Computed values

We ran GGA-PBE on the ruthenium selenide RuSe2 in Pnnm, #58 and found that its theoretical band-gap energy is 0.7 eV. When RuSe2 (Pa-3) is measured, the band gap is 0.9 eV. When Li4I3Br in Pm-3m, #221 is calculated with vdW-DF, the theoretical band-gap energy is 4.5 eV.